Task: estimate the Boltzmann equation in r²SCAN result for O<sub>16</sub>PdPo<sub>7</sub> in C2, No. 5 (temperature: 300).
Answer: lattice thermal conductivity (κ<sub>xx</sub> + κ<sub>yy</sub> + κ<sub>zz</sub>)/3 at 300 K in r2SCAN 1.49 W/(m K), smallest eigenvalue of the κ<sub>L</sub> tensor at 300 K (r2SCAN-BTE) 1.39 W/(m K), κ<sub>L</sub>,max/κ<sub>L</sub>,min at 300 K (r2SCAN, BTE) 1.20, average frequency-normalised phonon broadening at 300 K at the r2SCAN level 3.5 % and ratio of coherence conductivity κ<sub>c</sub> to total lattice thermal conductivity κ<sub>L</sub> at 300 K (BTE with the r2SCAN functional) 40.65 %

Q: What does r2SCAN give for spinel CaS<sub>4</sub>Y<sub>2</sub>?
A: The mass density is 3.04 g cm⁻³, the energy relative to competing phases is 43 meV/atom and the crystal binding energy relative to isolated atoms is 5.54 eV atom⁻¹.
When CaS4Y2 (Yb3S4 type, Pnma) is measured, the density is 3.48 g/cm³ (low-temperature modification, X-ray).